DFT results

Q: What does PBEsol give for xenotime-type scandium(III) phosphate?
A: The E$_{form}$ is -3.03 eV atom⁻¹.

Task: estimate the PBEsol result for ordered Mg$_{0.5}$Zn$_{0.5}$O (R$\bar{3}$m).
Answer: E$_{form}$ -2.11 eV atom⁻¹

Task: estimate the PBEsol result for ordered Ge$_{0.75}$Sn$_{0.25}$ (P$\bar{4}$m2).
Answer: E$_{form}$ 0.04 eV atom⁻¹

Q: What does MACE-MPA-0 (machine-learned potential) give for sphalerite zinc monoselenide?
A: The E$_{form}$ is -0.73 eV atom⁻¹.
In experiments on it, the formation enthalpy is -163 kJ/mol (stilleite).

Task: estimate the PBEsol result for W$_2$TaTi (P4mm).
Answer: E$_{form}$ -0.02 eV atom⁻¹

Task: estimate the MACE-MPA-0 (machine-learned potential) result for Cu$_2$BaO$_2$ (I4/mmm).
Answer: E$_{form}$ -1.05 eV atom⁻¹

Task: estimate the PET-OMAD-S (machine-learned potential) result for 3R-CaGe2 (R-3m).
Answer: E$_{form}$ -0.53 eV atom⁻¹

Q: What does PET-MAD-S 1.6 (machine-learned potential) give for Mo$_2$TiNb (Fm$\bar{3}$m)?
A: The E$_{form}$ is -0.09 eV atom⁻¹.

Task: estimate the revPBE result for Al4Sb3As (R3m) (remark: doubtful: it includes the strain energy of another functional's geometry).
Answer: E$_{form}$ -0.23 eV atom⁻¹

Q: What does r2SCAN give for VZrC$_2$ (P4/mmm)?
A: The E$_{form}$ is -0.59 eV atom⁻¹.

Task: estimate the rSCAN result for TaMo2B6 (R-3m).
Answer: E$_{form}$ -0.43 eV atom⁻¹

Q: What does PBE give for PbSn$_3$Te$_4$ (Pm$\bar{3}$m)?
A: The E$_{form}$ is -0.32 eV atom⁻¹.

Q: What does LDA give for IrSe2 (P42/mnm)?
A: The E$_{form}$ is -0.08 eV atom⁻¹.

Task: estimate the PBEsol result for Co$_2$IrTa (P4/mmm).
Answer: E$_{form}$ -0.42 eV atom⁻¹

Task: estimate the LDA result for BaAuAs (P$\bar{6}$m2).
Answer: E$_{form}$ -0.95 eV atom⁻¹

Q: What does PBEsol give for calcium boride (Pm$\bar{3}$m)?
A: The E$_{form}$ is -0.39 eV atom⁻¹.
Experiment gives it a formation enthalpy of -28.6 kcal/mol (298 K).

Q: What does BLYP give for AuRh$_2$Sc$_3$ (P$\bar{3}$m1) (remark: doubtful: it includes the strain energy of another functional's geometry)?
A: The E$_{form}$ is -0.97 eV atom⁻¹.

Q: What does PBEsol give for ScInGaN3 (P3m1)?
A: The E$_{form}$ is -0.67 eV atom⁻¹.

Q: What does r²SCAN+SOC give for ordered MoZr$_{0.5}$Ti$_{0.5}$N$_2$ (P4mm) (remark: doubtful: it includes the strain energy of another functional's geometry)?
A: The E$_{form}$ is -1.04 eV atom⁻¹.

Task: estimate the MS2 result for ordered InAs$_{0.75}$Sb$_{0.25}$ (I$\bar{4}$2m) (remark: doubtful: it includes the strain energy of another functional's geometry).
Answer: E$_{form}$ -0.18 eV atom⁻¹

Q: What does PBEsol give for Ni$_2$AlBe (Fm$\bar{3}$m)?
A: The E$_{form}$ is -0.53 eV atom⁻¹.

Task: estimate the AM05 result for MoWTa (P3m1).
Answer: E$_{form}$ -0.10 eV atom⁻¹

Q: What does PET-OMAD-S (machine-learned potential) give for InAlZnSe$_4$ (I$\bar{4}$)?
A: The E$_{form}$ is -0.68 eV atom⁻¹.

Q: What does r²SCAN+rVV10 give for ZnAg$_2$Zr (Fm$\bar{3}$m)?
A: The E$_{form}$ is -0.09 eV atom⁻¹.